Computed values

compound; symmetry; method; Voigt–Reuss–Hill shear modulus [GPa]; Hill Young's modulus EH [GPa]; second-order elastic constant C11 [GPa]; second-order elastic constant C12 [GPa]; second-order elastic constant C13 [GPa]; second-order elastic constant C33 [GPa]
NiCoMoSi6; P3m1, #156; SevenNet-0 (machine-learned potential); 25.73; 73.55; 192.8; 155.4; 154.2; 276.5